Compound & Symmetry & Functional & Remark & ΔH$_f$ [eV atom⁻¹] \\
\hline
Ta$_2$WNbSi$_4$ & Pmm2, #25 & r2SCAN+D3(BJ)+SOC & doubtful: it includes the strain energy of another functional's geometry & -0.24 \\